Simulation summary

We ran r2SCAN molecular dynamics on the recoil ejection of SiF2 from the surface of HF/Si(100) at a coverage of 5.1 HF per nm² (starting from the clean p(2×2) buckled-dimer surface) (1.18 nm² cell, 0 K, one simulation of a 5.607 eV kick along the outward normal to the whole SiF2 unit, which is anchored by 2 Si-Si bonds and whose Si sits 1.37 Å below the top atom) and found that its F_restoring on SiF2 at t = 13.3 fs is 2.83 eV/Å, its F_restoring on SiF2 at t = 28.3 fs is 3.35 eV/Å, its F_restoring on SiF2 at t = 47.8 fs is 3.21 eV/Å, its F_restoring on SiF2 at t = 83.8 fs is 1.04 eV/Å, its F_restoring on SiF2 at t = 155.8 fs is -0.13 eV/Å and its F_restoring on SiF2 at t = 220.3 fs is -0.01 eV/Å.